formula, space group, system, theory, remark, result
O12ScWY5, No. 1, -, r2SCAN, -, ω_max(Γ) of the simulation cell 808.6 1/cm; ΔE_mix vs. R-3 Sc6WO12 and R-3 Y6WO12 5.223 meV/atom
copper indium telluride, No. 8, -, PET-OMAD-S (machine-learned potential), -, ω_max(Γ) of the simulation cell 191.8 1/cm
CoMn, No. 59, at the lattice parameters of MnIr, r2SCAN, doubtful, ω_max(Γ) of the simulation cell 252.8 1/cm
AlO6Sr2W, No. 225, -, PBEsol, -, ω_max(Γ) of the simulation cell 853.5 1/cm; isotropic Poisson ratio (VRH) 0.264; polycrystalline longitudinal sound velocity 6.867 km/s; shear sound speed (polycrystalline) 3.890 km/s; θD from the mean sound velocity 570.7 K
BaMn2O8Sr2, No. 160, -, HSE06, -, ω_max(Γ) of the simulation cell 902.7 1/cm; maximum atom-resolved spin moment 1.621 Bohr magnetons
MnPt, No. 123, "(110) plane strained biaxially by +2.25%, remaining dimensions unchanged", PET-OMat-S (machine-learned potential), -, ω_max(Γ) of the simulation cell 216.3 1/cm
PbZn3TeSSe2, Cm, -, LDA, -, ω_max(Γ) of the simulation cell 298.7 1/cm
HfI6V, No. 12, (0001)-plane biaxial strain: -0.75%, r²SCAN+D3(BJ), -, ω_max(Γ) of the simulation cell 211.6 1/cm; maximum atom-resolved spin moment 2.634 Bohr magnetons; energy relative to the unstrained structure 0.348 meV/atom; average in-plane stress (tensile positive) -0.202 GPa
GdAgO2, R-3m, -, PBEsol, -, ω_max(Γ) of the simulation cell 598.9 1/cm; maximum atom-resolved spin moment 6.845 Bohr magnetons
CdCs2Mg3P4Rb2, No. 42, -, r2SCAN, -, ω_max(Γ) of the simulation cell 322.2 1/cm; ΔE_mix vs. P4mm CsRbMg2P2 and P4mm CsRbCd2P2 -3.399 meV/atom
dihafnium nitride, No. 136, -, PET-MAD-S 1.6 (machine-learned potential), -, ω_max(Γ) of the simulation cell 561.8 1/cm
zinc-blende ZnO, -, -, PBEsol, -, ω_max(Γ) of the simulation cell 537.6 1/cm
ClSeY, No. 59, -, HSE06+D3, -, ω_max(Γ) of the simulation cell 262.2 1/cm
CsK2Nb3O9, No. 156, -, r2SCAN, -, ω_max(Γ) of the simulation cell 862.2 1/cm
BrCl2FPdRb2, No. 38, -, r2SCAN, -, ω_max(Γ) of the simulation cell 412.8 1/cm
AgKMgTe2, No. 119, -, PBEsol, -, ω_max(Γ) of the simulation cell 256.8 1/cm
BaMnOS, No. 11, (010)-plane biaxial strain: -1%, HSE06, -, ω_max(Γ) of the simulation cell 645.0 1/cm; maximum atom-resolved spin moment 4.041 Bohr magnetons; energy relative to the unstrained structure 1.922 meV/atom; average in-plane stress (tensile positive) -1.550 GPa
Cs2H2SeTe, No. 1, -, SevenNet-0+D3(BJ) (machine-learned potential), -, ω_max(Γ) of the simulation cell 2369 1/cm
Li3Nb2VCo3Al3, Imm2, -, r2SCAN, -, ω_max(Γ) of the simulation cell 542.1 1/cm; ΔE_mix vs. F-43m LiNbCoAl and F-43m LiVCoAl 8.835 meV/atom
Al2CaF2O8Si2Sr, No. 5, -, r2SCAN, -, ω_max(Γ) of the simulation cell 961.1 1/cm; ΔE_mix vs. C2/c CaAlSiO4F and C2/c SrAlSiO4F 1.089 meV/atom
B2Ni3Sc, No. 191, -, PET-OMat-S (machine-learned potential), -, ω_max(Γ) of the simulation cell 684.5 1/cm
Hg4As5P3, P1, -, r2SCAN, -, ω_max(Γ) of the simulation cell 365.6 1/cm; ΔE_mix vs. Pna21 HgP2 and Pna21 HgAs2 25.72 meV/atom
Ac4AsBr2H4P, No. 12, -, r2SCAN, -, ω_max(Γ) of the simulation cell 997.5 1/cm; ΔE_mix vs. P-3m1 Ac2PH2Br and P-3m1 Ac2AsH2Br 1.261 meV/atom
BaCaO4Sr2, No. 65, -, r2SCAN, -, ω_max(Γ) of the simulation cell 436.4 1/cm; ΔE_mix vs. Cmmm BaSr3O4 and Cmmm BaCa3O4 -3.722 meV/atom
BPd2, No. 140, -, SevenNet-l3i5 (machine-learned potential), -, ω_max(Γ) of the simulation cell 372.7 1/cm
SrPbO3, C2/m, -, HSE06, -, ω_max(Γ) of the simulation cell 614.7 1/cm
Ag4InSn, No. 38, -, SevenNet-0 (machine-learned potential), -, ω_max(Γ) of the simulation cell 128.4 1/cm; ΔE_mix vs. Cmcm Ag2In and Cmcm Ag2Sn -1.915 meV/atom
germanium, No. 65, -, MACE-MPA-0 (machine-learned potential), -, ω_max(Γ) of the simulation cell 111.3 1/cm
Al2GaB2P5, Cm, -, HSE06, -, ω_max(Γ) of the simulation cell 707.5 1/cm; ΔE_mix vs. Imm2 Al3B2P5 and Imm2 Ga3B2P5 -1.305 meV/atom
Ge2SSe, No. 8, -, r²SCAN+rVV10, -, ω_max(Γ) of the simulation cell 313.4 1/cm; ΔE_mix vs. R-3m GeSe and R-3m GeS 1.718 meV/atom
Al2AsIn2PSb2, No. 8, -, r2SCAN, -, ω_max(Γ) of the simulation cell 351.5 1/cm; ΔE_mix vs. Cm In4PAsSb2 and Cm Al4PAsSb2 11.32 meV/atom
ClTe, No. 12, -, optPBE-vdW, -, ω_max(Γ) of the simulation cell 284.8 1/cm